Calculated properties

| Compound | Space group | System | Theory | Remark | Result |
|---|---|---|---|---|---|
| amorphous InGaZnO$_4$ | - | Ga atom (bonded to 4 O; 2.58 Å from the defect) at an O vacancy holding two H (charge +2; as one H on metal and a hydroxyl; the missing O was bonded to 2 In, 1 Ga and 1 Zn; nearest metals In at 2.0 Å, Zn at 2.1 Å, Ga at 2.3 Å, In at 2.8 Å and Zn at 3.2 Å) | LAK on r2SCAN geometries | such values missed their lab check; a learned potential made the glass; the sign means little, as η is near 1 | ⁷¹Ga quadrupole coupling constant (C_Q) -19.0 MHz |
| amorphous indium-zinc oxide (1:3 In:Zn) | - | H atom (neighbours Zn at 1.68 Å (which has 3 O), Zn at 1.78 Å (3 O); nearest O at 2.66 and 2.71 Å; H at 1.98 Å) with the most spin in its sphere at an O vacancy holding two H (charge +1; as two H on metals; the missing O was bonded to 1 In and 3 Zn; nearest metals Zn at 1.9 Å, Zn at 2.1 Å, Zn at 2.2 Å, In at 2.4 Å and Zn at 3.0 Å) | LAK on r2SCAN geometries | a learned potential made the glass; the structure isn't a minimum in HSE06; this form is never the stable one in HSE06 | s-projected atomic spin population (PAW sphere) 0.116 electrons |
| alpha-quartz SiO2 | P3221 | N on O's site next to interstitial Na, charge 0, atom: Na with 5 O at 2.19 to 2.64 Å, 1 N at 2.32 Å and 3 Si at 2.79 to 2.82 Å, part of the defect | r2SCAN | - | ground-state Bader charge of Na 0.86 e |
| the gas-phase ion-pair formation e⁻ + CF3CHO → CF3⁻ + HCO⁺ + e⁻ | - | parent molecule: trifluoroacetaldehyde | CCSD(T)//ωB97X-D3(BJ) | not checked against measurements | thermochemical threshold at 0 K 9.89 eV |
| reaction Ru(MeCp)2* → Ru(MeCp)* + (MeCp)* on Ru(0001) | - | - | harmonic transition-state theory on r2SCAN+rVV10//rev-vdW-DF2 | the same calculation in rev-vdW-DF2 missed its lab check on barriers; the saddle is mainly another motion than the bond's breaking | base-10 logarithm of the forward reaction rate constant in s⁻¹ at 200 °C 0.3; base-10 logarithm of the forward reaction rate constant in s⁻¹ at 300 °C 2.6; base-10 logarithm of the forward reaction rate constant in s⁻¹ at 400 °C 4.1; log10 of the reverse rate coefficient in s⁻¹ per surface site at 300 °C, for unit coverages of the reacting species -19.3; log10 of the reaction probability per gas-surface collision at 300 °C -0.5 |
| Al(C$_2$H$_5$)$_3$Br(ads) → Al(C$_2$H$_5$)$_2$Br(ads) + C$_2$H$_5$(ads) on Al$_3$Ta(110) with Al termination | - | - | rev-vdW-DF2 | this method puts whole depositions too far uphill | ΔE of reaction with adsorbates at infinite separation -0.65 eV |
| isolated system of one neutral vanadium atom and one neutral thallium atom | - | lowest-energy state found, separate α and β spatial orbitals | scalar-relativistic Hartree-Fock | unlike r2SCAN's | net unpaired electron count at an internuclear distance of 0.4 Å 2; net unpaired electron count at an internuclear distance of 1 Å 4; net unpaired electron count at an internuclear distance of 1.2 Å 6; net unpaired electron count at an internuclear distance of 1.4 Å 6; net unpaired electron count at an internuclear distance of 1.5 Å 6; net unpaired electron count at an internuclear distance of 1.6 Å 6 |
| adsorbed Nb atom on the Si termination of C40 NbSi$_2$(10-11) | - | as-cleaved surface cell kept, top atoms shifted to the lowest minimum found | r2SCAN | not checked against measurements; its lowest form is Nb on Si's site plus Si adatom; uses lower magnetic states in which it wasn't relaxed; this form of the face wouldn't be stable in equilibrium | effective formation energy at 300 °C relative to the stoichiometric bulk crystal 1.06 eV |